Computed values

- FeRu4Al3 [#123]: r2SCAN meta-GGA formation energy -0.54 eV/atom
- Pb2ReO4 [Pbam]: r2SCAN meta-GGA formation energy -1.40 eV/atom
- Mn4N3 [#139]: r2SCAN meta-GGA formation energy -0.56 eV/atom
- ordered Sn0.25Ge0.25Si0.5 [#155]: r2SCAN meta-GGA formation energy 0.06 eV/atom
- GeSi2N4 [#176]: r2SCAN meta-GGA formation energy -0.91 eV/atom
- Cu4In3AlSe8 [#1]: r2SCAN meta-GGA formation energy -0.60 eV/atom
- HfTi2N4 [#12]: r2SCAN meta-GGA formation energy -1.73 eV/atom
- Gd2NiMnO6 [P21/c]: r²SCAN+U formation energy -2.81 eV/atom